DFT results

| Crystal | System | Method | Remark | Isotropic ¹¹⁵In HFCC [MHz] | ¹¹⁵In hyperfine coupling tensor principal component (smallest in magnitude) [MHz] | Second-strongest principal hyperfine coupling to the indium-115 nucleus [MHz] | ¹¹⁵In A-tensor principal value (largest by absolute value) [MHz] |
|---|---|---|---|---|---|---|---|
| amorphous phase of InGaZnO4 (3 K/ps quench) | In atom (neighbours O at 2.11, 2.14, 2.16, 2.23, 2.24 and 2.42 Å; nearest metal In at 3.13 Å; 4.88 Å from the defect) at an O vacancy (charge +1; the missing O was bonded to 2 In and 1 Ga; nearest metals In at 2.0 Å, Ga at 2.0 Å, In at 2.1 Å, Ga at 3.3 Å and Zn at 3.5 Å) | HSE06 on r²SCAN geometries | not checked against measurements; a learned potential made the glass; it may ionize in a larger cell; this method's Ga and In couplings were 30 to 70% too small in two measured radicals; the isotropic part lacks core polarization; this form is never the stable one in HSE06 | 62.9 | 62.4 | 62.5 | 63.7 |